{"compound": "F8Fe2Hf", "space_group": "I-42m", "method": "r2SCAN+U", "incompressibility [GPa]": 122}
{"compound": "AgScSe2", "space_group": "P-421m", "method": "r²SCAN", "incompressibility [GPa]": 66}
{"compound": "Ca2O6VZr", "space_group": "C2/m", "method": "r2SCAN+U", "incompressibility [GPa]": 177}
{"compound": "GaNiTa", "space_group": "F-43m", "method": "r²SCAN", "incompressibility [GPa]": 183}
{"compound": "AgMnOTe", "space_group": "P4/nmm", "method": "r²SCAN", "incompressibility [GPa]": 67}
{"compound": "CdCl6InY", "space_group": "P-31c", "method": "r2SCAN+rVV10", "incompressibility [GPa]": 20}
{"compound": "AgBiO8W2", "space_group": "I-4", "method": "r²SCAN", "incompressibility [GPa]": 90}
{"compound": "Ir3Mg", "space_group": "Imm2", "method": "r²SCAN", "incompressibility [GPa]": 270}
{"compound": "Ni", "space_group": "R-3m", "method": "r²SCAN", "incompressibility [GPa]": 213, "lab value": "Ni (phase not stated): bulk modulus 186 GPa (measurement temperature between 1 and 300 K)"}
{"compound": "MnNi4Sb", "space_group": "C2/m", "method": "r²SCAN", "incompressibility [GPa]": 167}
{"compound": "In3Pt4Sc", "space_group": "I4/mmm", "method": "r²SCAN", "incompressibility [GPa]": 158}
{"compound": "GaLa2Sn2", "space_group": "C2/m", "method": "r²SCAN", "incompressibility [GPa]": 57}
{"compound": "Cu2Rb2Te4Th", "space_group": "C2/m", "method": "r2SCAN+rVV10", "incompressibility [GPa]": 32}
{"compound": "Au2SrZn3", "space_group": "P6/mmm", "method": "r²SCAN", "incompressibility [GPa]": 81}
{"compound": "Mn2Al", "space_group": "I4/mmm", "method": "r²SCAN", "incompressibility [GPa]": 87}
{"compound": "IrNiTe6", "space_group": "R-3", "method": "r²SCAN", "incompressibility [GPa]": 71}
{"compound": "AuGaSr", "space_group": "Imm2", "method": "r²SCAN", "incompressibility [GPa]": 53}
{"compound": "TeY3Zn", "space_group": "C2/m", "method": "r2SCAN+rVV10", "incompressibility [GPa]": 61}
{"compound": "AgLa4Pd", "space_group": "P4/mcc", "method": "r²SCAN", "incompressibility [GPa]": 43}
{"compound": "OSc3Zn", "space_group": "C2/m", "method": "r²SCAN", "incompressibility [GPa]": 83}
{"compound": "CdCl2-type CoCl2", "space_group": "R-3m", "method": "r2SCAN+U+rVV10", "incompressibility [GPa]": 28, "lab value": "bulk modulus 22.9 GPa"}
{"compound": "As3Cd4Rb", "space_group": "R-3m", "method": "r2SCAN+rVV10", "incompressibility [GPa]": 42}
{"compound": "In7Sr11", "space_group": "Fm-3m", "method": "r²SCAN", "incompressibility [GPa]": 26}
{"compound": "Dy3GaNiS7", "space_group": "P63", "method": "r²SCAN", "incompressibility [GPa]": 69}
{"compound": "BaF7VZn", "space_group": "P21/c", "method": "r2SCAN+U", "incompressibility [GPa]": 66}
{"compound": "Ca4Fe9O17", "space_group": "P1", "method": "r2SCAN+U", "incompressibility [GPa]": 145}
{"compound": "Co2Ni", "space_group": "Cmcm", "method": "r²SCAN", "incompressibility [GPa]": 227}
{"compound": "Al8NiSc2", "space_group": "P4/mmm", "method": "r²SCAN", "incompressibility [GPa]": 101}
{"compound": "La5Te6", "space_group": "C2/m", "method": "r2SCAN+rVV10", "incompressibility [GPa]": 45}
{"compound": "Ag6BaSb2", "space_group": "P4/mmm", "method": "r²SCAN", "incompressibility [GPa]": 55}
{"compound": "ordered Ni3Sn0.5Ge0.5", "space_group": "P4/mmm", "method": "r²SCAN", "incompressibility [GPa]": 199}
{"compound": "Cu2LuSi2", "space_group": "I4/mmm", "method": "r²SCAN", "incompressibility [GPa]": 129}